Simulation summary

Task: estimate the DFT (PBEsol) result for a neutral As-on-P antisite in Al3PAs2 in P3m1 (24-atom cell).
Answer: mean outward relaxation of the nearest neighbours around the defect 0.056 Å and largest atomic shift in the host crystal 0.070 Å

Task: estimate the PET-OMat-S (machine-learned potential) result for a neutral Si vacancy in Ge₅Si in P-3m1 (supercell of 36 atoms, under germanium-rich conditions).
Answer: ΔEf 2.54 eV

Task: estimate the r2SCAN+D3(BJ) result for a 2D form of Hf₂ZrTiS₈ in P2/m (3 ML).
Answer: E_vac − E_CBM 5.65 eV

Q: What does DFT (PBEsol) give for the (001) face of diamond cubic Si in Fd-3m (d_slab = 4.1 Å, hydrogen termination)?
A: The E_vac − E_CBM is 3.51 eV.

Task: estimate the DFT (PBE) result for ordered W₀.₇₅Mo₀.₂₅Si₂ in Pmmm.
Answer: unit-cell edge length a 3.229 Å, lattice parameter b 6.451 Å and unit cell dimension c 7.868 Å

Q: What does DFT (PBEsol) give for a neutral Ga-on-Mg antisite in spinel MgGa2O4 in Fd-3m (28-atom cell, from the pure elements) (remark: doubtful: it includes the strain energy of another functional's geometry)?
A: The ΔEf is 3.70 eV.

Q: What does HSE06@PBE give for MgCdHgTe₃ in C222?
A: The calculated VBM–CBM gap is 1.29 eV.

Q: What does PET-OMat-S+D3(BJ) (machine-learned potential) give for a sheet of 3R-WS2 in R3m (2 layers)?
A: The cleavage energy Ecl is 0.55 J/m².

Q: What does rSCAN give for the (110) face of ordered W₀.₅Mo₀.₅Si₂ in Cmme (5.9 Å thick film)?
A: The vacuum work function is 4.98 eV.

Task: estimate the DFT (PBEsol) result for a Bi atom occupying a S lattice site in ordered PbS₀.₅Se₀.₅ in R-3m (site fraction 1/7) (remark: doubtful).
Answer: substitution energy E_sub 2.24 eV

Q: What does DFT (PBE) give for the (001) face of ordered NiGe₀.₅Si₀.₅ in P2₁/m (11.5 Å thick film)?
A: The vacuum work function is 4.44 eV.

Q: What does r2SCAN meta-GGA give for Ti substituting for Ga (site 1 of 4) in InGa4AlP6 in P3m1 (1 in 12)?
A: The unit-cell edge length a is 3.906 Å, the unit cell dimension c is 19.35 Å, the ⟨d⟩ from the doped site to its 4 NNs is 2.422 Å and the ΔV_atom/V_atom is 1.001 %.

Q: What does DFT-LDA give for ordered Sc₀.₅In₀.₅N in C2/m?
A: The mean atomic volume is 11.6 Å³/atom.

Task: estimate the r2SCAN meta-GGA result for the (010) face of TiPdSi₂ in Pmc2₁ (14.3 Å thick film).
Answer: average DOS within approximately ±0.2 eV of the Fermi level 0.531 states/eV per atom

Q: What does PW91 give for the (0001) face of hexagonal TaSi₂ (4.4 Å thick film)?
A: The average DOS within approximately ±0.2 eV of the Fermi level is 0.596 states/eV per atom.

Q: What does vdW-DF-C09 give for InSbSeTe2 in R3m?
A: The ΔEf is -0.27 eV/atom.